compound, space group, case, method, remark, result
1T-HfSe2, -, "Ru dopant on a Hf site, 11.1% Ru-doped", r2SCAN, "doubtful: the moment doesn't fit the electron count, so bands are partly filled on this k-mesh", net spin moment of the cell 1.883 μB; largest spin moment on one atom 1.200 μB
orthorhombic ordered Sr0.5Ca0.5SnO3, Pmn2_1, "Cl dopant on an O site (site 4 of 4), site fraction 1/24", SevenNet-l3i5 (machine-learned potential), -, substitution energy 2.72 eV